{"compound": "F6 Rb3 Rh1", "space_group": "P-3m1, #164", "method": "PBEsol+DMFT", "largest lasting moment of a d shell in the paramagnet [μB]": 0.020, "largest instantaneous moment of a d shell [μB]": 0.796}
{"compound": "Ag2La4HgSn", "space_group": "Pmmm", "method": "r2SCAN", "density [g/cm³]": 7.792, "mean distance to the nearest neighbour [Å]": 3.338, "lattice constant a [Å]": 3.825, "lattice constant b [Å]": 7.723, "lattice constant c [Å]": 7.867, "mean distance from Ag to its 14 nearest neighbours [Å]": 3.558}
{"compound": "Cu2 Pt2 Y1", "space_group": "I4/mmm, #139", "system": "(1 0 0) surface plane, 5.6 Å thin film", "method": "HSE06", "remark": "doubtful: it includes the strain energy of another functional's geometry", "surface energy [J/m2]": 1.55}
{"compound": "Y6Al2N", "space_group": "Fm-3m", "system": "neutral N vacancy, 36-atom cell", "method": "r2SCAN", "density of states within about 0.4 eV of the Fermi level [states/eV per atom]": 0.832}
{"compound": "Ba1 Ni3 Zn2", "space_group": "P6/mmm, #191", "system": "neutral Ne in an interstitial position, 36-atom cell, μ_i = μ_i(pure element)", "method": "MS-PBEl", "remark": "doubtful: it includes the strain energy of another functional's geometry", "formation energy [eV]": 2.47}
{"compound": "Lu2Te3", "space_group": "R-3", "system": "(11-20) surface, 14.6 Å film", "method": "HSE06", "ionization potential [eV]": 6.12}
{"compound": "CuC4N2H4Cl2", "system": "Zn dopant on a Cu site in a sheet, 1 out of 4", "method": "HSE06", "remark": "doubtful: two programs disagree under PBEsol", "net spin moment of the cell [μB]": 3, "largest spin moment on one atom [μB]": 0.698}
{"compound": "Ag4 Pd5 Pt1", "space_group": "P4/mmm, #123", "system": "(1 1 0) surface plane, 3.9 Å thin film", "method": "HSE06", "remark": "doubtful", "density of states within about 0.2 eV of the Fermi level [states/eV per atom]": 0.440}
{"compound": "F8 Si1 Sr2", "space_group": "C2/m, #12", "system": "(0 0 1) surface plane, 8.7 Å thin film", "method": "r2SCAN", "surface energy [J/m2]": 0.59}
{"compound": "Al3 Ba4 Ca8 Pb1", "space_group": "Cm, #8", "method": "PET-OMat-S (machine-learned potential)", "volume [Å³/atom]": 39.9}
{"compound": "Ge1 Si11", "space_group": "P31m, #157", "system": "neutral missing Si atom (site 4 of 5), supercell of 36 atoms, under germanium-rich conditions", "method": "PBEsol", "formation energy [eV]": 3.36}
{"compound": "La1 Mg2 Zn3", "space_group": "P6/mmm, #191", "system": "Hg dopant on a Zn site, 1 out of 18", "method": "r2SCAN", "density of states within about 0.4 eV of the Fermi level [states/eV per atom]": 0.410}
{"compound": "Bi1 K2 Rb1", "space_group": "P-6m2, #187", "system": "(11-20) surface plane, 12.4 Å thin film", "method": "WC", "ionization potential [eV]": 1.75}
{"compound": "Ru2 V1 Zn1", "space_group": "Fm-3m, #225", "system": "(1 1 0) surface plane, 6.3 Å thin film", "method": "PBEsol", "density of states within about 0.2 eV of the Fermi level [states/eV per atom]": 0.757}
{"compound": "D022 VPt3", "system": "Ir dopant on a Pt site (site 2 of 2), 1 out of 24", "method": "r2SCAN", "density of states within about 0.4 eV of the Fermi level [states/eV per atom]": 0.870, "spin polarisation near the Fermi level [%]": 35.07, "net spin moment of the cell [μB]": 7.432, "largest spin moment on one atom [μB]": 1.328}
{"compound": "Ca2 Pt4 Si3 Sn1", "space_group": "P-4m2, #115", "system": "neutral missing Si atom (5-fold site), 30-atom supercell", "method": "PBEsol", "density of states within about 0.4 eV of the Fermi level [states/eV per atom]": 0.440}